With revTPSS, we obtain for Mn2 Ni2 S1 Se1 Te2 (space group P3m1, no. 156) ((2+2) SL) (remark: doubtful) a magnetic moment of 0.77 μ_B/atom.

Calculations on Hf1 Mo1 N2 (space group P-6m2, no. 187) with PBE yield an electronic DOS in a window of about ±0.4 eV centered on the Fermi energy of 0.290 states/eV per atom.